Calculations on CoPdAl2 intermetallic (space group P4/mmm) with r2SCAN yield a site moments (Co) of 1.22 μB and a site moments (Pd) of 0.07 μB.
With r2SCAN+U, we obtain for the calcium nickel manganese oxide Ca2NiMnO6 (space group P312) a site moments (Ni) of 0.03 μB and a site moments (Mn) of 2.57 μB.
With r2SCAN+rVV10, we obtain for the cesium cerium beryllium selenide CsCeBeSe4 (space group P2_1/m) a site moments (Ce) of 0.25 μB.
With r2SCAN, we obtain for Ba3PdIn intermetallic (space group C2/m) a site moments (In) of 0.05 μB.
Calculations on KNiAu3(CN)6 (space group P312) with r2SCAN yield a site moments (Ni) of 1.68 μB.
With r2SCAN, we obtain for Na2YMnSe4 (space group P2/m) a site moments (Mn) of 4.06 μB.
With r2SCAN+rVV10, we obtain for LiPtH2F8 (space group P-1) a site moments (Pt) of 0.37 μB.
With r2SCAN, we obtain for the potassium silver aluminum fluoride KAgAlF6 (space group C2) a site moments (Ag) of 0.58 μB.